Simulation summary

According to DFT (PBEsol), a (10-10) film of Ca3IrAl3Si2 (about 12 Å thick (on the ordered crystal's own axes), with Mg for the outermost Ca) has an average nearest-neighbor distance of 2.678 angstrom, a height difference Δz between the highest and lowest atoms of 10.32 angstrom and a first-neighbor distance from a substitutional site to the film's host atoms of 2.639 angstrom.
According to vdW-DF-cx, WRh₃Al₂(101) (#123) (11.0 Å film) has a work function Φ of 3.9 eV.
According to r2SCAN meta-GGA, Nb₂Al₃(001) (#12) (14.3 Å film) has a surface formation energy of 2.8 J/m2.
According to r²SCAN+D3(BJ), NaAuC₂(110) (#123) (13.1 Å film) has an ionization potential (IP) of 5.6 eV.
According to DFT (PBEsol), La₂Ti₃MnB₄ (#21) has a ΔH_f of -0.1 eV/atom.
At the DFT (PBEsol) level, Ti₂Se₃ (#167) shows a bulk elastic modulus of 89 GPa.
According to HSE06 hybrid DFT, Bi substituting for Sb in Ga4GeSb2Se (I-42m) (1 in 10) (remark: doubtful: it includes the strain energy of another functional's geometry) has a substitutional energy of 0.5 eV.
At the DFT (PBEsol) level, LiMg₂Ni₃H₉ (#164) shows a ΔH_f of -0.3 eV/atom.
At the DFT (PBEsol) level, a Cr-for-vanadium substitution (Cr_V) (next to 2 Ru and 6 V) in V₈Ru (#139) (1 in 24) shows a substitutional energy of 0.1 eV.
At the r2SCAN meta-GGA level, Bi₃TaO₇ (#20) shows an a of 7.875 angstrom, a unit cell dimension b of 10.93 angstrom and a cell parameter along the c axis of 7.608 angstrom.
Experiment gives TiSi2 (Fddd) a work function of 3.95 eV. At the HISS level, C40 titanium disilicide(11-20) (8.6 Å film) shows a work function Φ of 4.1 eV.
According to DFT (PBEsol), ordered Sn₀.₂Ge₀.₈S₀.₄Te₀.₆(11-20) (#160) (4.1 Å film) has a surface formation energy of 0.3 J/m2.
According to DFT-LDA, the (11-20) surface of FeCo3Pd2 (P3m1) (6.5 Å film) (remark: doubtful: it includes the strain energy of another functional's geometry) has a surface formation energy of 2.6 J/m2.
According to DFT-LDA, Ga₂Al₃N₄P (#160) has a mean density of states in a window of roughly ±0.4 eV centred on E_F of 0.078 states/eV per atom.
According to rev-vdW-DF2, HfZrTiTeSe₅ (#8) has a mean density of states in a window of roughly ±0.4 eV centred on E_F of 0.315 states/eV per atom and an enthalpy of mixing ΔH_mix from the Cm end members HfZrTiTe₆ and HfZrTiSe₆ of 8.020 meV/atom.
At the HSE06 hybrid DFT level, HfZrMo2O10 (P-1) (remark: doubtful: it relaxed to a cell whose proportions differ from the given one's by over 8%) shows a ΔH_f of -2.6 eV/atom.
According to CHGNet 0.3.0 (machine-learned potential), Cu₂AgNi₃O₆ (#12) has a G_VRH of 17.38 GPa, a modulus of elasticity (Hill average) of 49.36 GPa, a highest zone-center phonon frequency of the computed cell of 535.7 cm^-1, an enthalpy of mixing ΔH_mix from the R-3m end members CuNiO₂ and AgNiO₂ of 6.329 meV/atom, a Hill-averaged Poisson ratio of 0.420 and an aggregate compressional wave velocity V_P of 4.515 km/s.
According to HSE06 hybrid DFT, Rb₅Au₃O₂(100) (#55) (14.6 Å film) has an EA of 1.7 eV.
According to HSE06 hybrid DFT, a neutral F vacancy (V_F) in strontium hexafluorogermanate (#148) (32-atom cell) has a computed widest band gap in the vicinity of the Fermi level of 4.027 eV, a computed ε(lowest unoccupied) − ε(highest occupied) of 2.478 eV, a net magnetic moment of the simulation cell (spin only) of 1 μ_B and a largest on-site spin moment of 0.203 μ_B.
According to r²SCAN+SOC, Si substituting for Al (site 2 of 2) in NbPt12Al3 (P4/mmm) (1 in 6) has a mean density of states in a window of roughly ±0.4 eV centred on E_F of 0.434 states/eV per atom.
At the HSE06 hybrid DFT level, an Ir-for-Si substitution (Ir_Si) in B20 nickel monosilicide (1 in 16) shows a mean density of states in a window of roughly ±0.4 eV centred on E_F of 0.234 states/eV per atom.
At the PET-MAD-S 1.6 (machine-learned potential) level, Rh₆SnPb (#65) shows a bulk elastic modulus of 192 GPa.
According to HSE06 hybrid DFT, Ca4CuAg3Co2O4S4 (C222) has a computed energy gap of 0.0 eV.
According to rVV10, a 2D form of BiSb₂Te₄ (#166) (1 layer) has a ΔH_f of 0.0 eV/atom.
At the r²SCAN+SOC level, Pd₈AgZn₂(010) (#71) (10.3 Å film) shows a work function Φ of 4.8 eV.
At the r2SCAN meta-GGA level, a neutral H vacancy (V_H) in Cs₂PdH₂ (#139) (25-atom cell) shows a net magnetic moment of the simulation cell (spin only) of 1 μ_B and a largest on-site spin moment of 0.051 μ_B.
At the r²SCAN+rVV10 level, SnGe3PbC5 (R3m) shows a mean density of states in a window of roughly ±0.4 eV centred on E_F of 0.215 states/eV per atom.
At the DFT (PBEsol) level, Mn substituting for Co in CoPt3 (Pm-3m) (1 in 8) shows a mean density of states in a window of roughly ±0.4 eV centred on E_F of 1.279 states/eV per atom, a spin polarization P close to the Fermi level of -41.21 %, a net magnetic moment of the simulation cell (spin only) of 23.3 μ_B and a largest on-site spin moment of 3.662 μ_B.
According to DFT-LDA, Na2LiCoH6 (Fm-3m) (remark: doubtful: it includes the strain energy of another functional's geometry) has a ΔH_f of -0.5 eV/atom.
At the r2SCAN meta-GGA level, a neutral Ag-on-I antisite defect (Ag_I) in Ba₂AgO₆I (#148) (40-atom cell) shows a mean outward displacement of first-shell atoms from the defect site of 0.211 angstrom and a greatest distance moved by any host atom of 0.300 angstrom.
According to DFT-LDA, ZrCuGeAs(100) (#129) (7.4 Å film) has a work function Φ of 4.8 eV.
According to r2SCAN meta-GGA, a neutral K vacancy (V_K) in KAgO₂ (#47) (32-atom cell) has a net magnetic moment of the simulation cell (spin only) of 0.977 μ_B and a largest on-site spin moment of 0.051 μ_B.